According to hybrid DFT (HSE06), Al2InGa2As5 (Cm) (-1.2% biaxial strain in the (010) plane) (remark: without LO-TO splitting) has a maximum zone-center phonon frequency (no LO-TO splitting) of 372 cm-1.
At the DFT-PBEsol level, LuSc5N6 (P-3m1) (remark: without LO-TO splitting) shows a maximum zone-center phonon frequency (no LO-TO splitting) of 637 cm-1.
According to PET-OMAD-S+D3(BJ) (machine-learned potential), the yttrium silver selenide YAgSe2 (P-3m1) (remark: without LO-TO splitting) has a maximum zone-center phonon frequency (no LO-TO splitting) of 216 cm-1.
According to hybrid DFT (HSE06), the La-Zr-Bi compound LaZrBi (P4/nmm) (remark: without LO-TO splitting) has a maximum zone-center phonon frequency (no LO-TO splitting) of 203 cm-1.
At the DFT (LDA) level, the Mg-Pt-Ni-Al compound MgPtNiAl (F-43m) (remark: without LO-TO splitting) shows a maximum zone-center phonon frequency (no LO-TO splitting) of 345 cm-1.
At the DFT-PBEsol level, VMoSi4C6 (P3m1) (remark: without LO-TO splitting) shows a maximum zone-center phonon frequency (no LO-TO splitting) of 796 cm-1.
At the EAM (force field) level, Ti2Ni (I4/mmm) (+2.4% biaxial strain in the (001) plane) (remark: without LO-TO splitting) shows a maximum zone-center phonon frequency (no LO-TO splitting) of 280 cm-1.
According to DFT-PBEsol, W4TiC5 (Amm2) (remark: without LO-TO splitting) has a maximum zone-center phonon frequency (no LO-TO splitting) of 684 cm-1.
According to DFT (r2SCAN), Rb4RhO4 (C2/m) (remark: without LO-TO splitting) has a maximum zone-center phonon frequency (no LO-TO splitting) of 649 cm-1.
According to PET-OMat-S (machine-learned potential), Ti6CN5 (R32) (remark: without LO-TO splitting) has a maximum zone-center phonon frequency (no LO-TO splitting) of 641 cm-1.
At the DFT-PBEsol level, the cadmium tin sulfide CdSnS2 (C2/m) (remark: without LO-TO splitting) shows a maximum zone-center phonon frequency (no LO-TO splitting) of 242 cm-1.
According to hybrid DFT (HSE06), Ce2N2S (P-3m1) (remark: without LO-TO splitting) has a maximum zone-center phonon frequency (no LO-TO splitting) of 516 cm-1.
At the SevenNet-l3i5 (machine-learned potential) level, AgTlGeF6 (P312) (remark: without LO-TO splitting) shows a maximum zone-center phonon frequency (no LO-TO splitting) of 541 cm-1.
At the DFT-PBEsol level, BaSrAl4S4Se4 (C222) (external pressure of 4 GPa) (remark: without LO-TO splitting) shows a maximum zone-center phonon frequency (no LO-TO splitting) of 494 cm-1.
According to DFT-PBEsol, the V-Pd compound V5Pd (Cmmm) (external pressure of 1.5 GPa) (remark: without LO-TO splitting) has a maximum zone-center phonon frequency (no LO-TO splitting) of 294 cm-1.
According to DFT (r2SCAN), the Ba-Li compound BaLi3 (Pmmm) (remark: without LO-TO splitting) has a maximum zone-center phonon frequency (no LO-TO splitting) of 294 cm-1.